Si dangling bond (backed by three N) near the interface of SiO2 on Si3N4 (model 2), depth in a-Si3N4 = 5.4 Å, relative to interface 1
functional: HSE
remark: one site in one model; the defect moves or rebonds away from this site; this method missed its lab check
(+1/-1) charge transition level above the a-Si3N4 VBM: 1.55 eV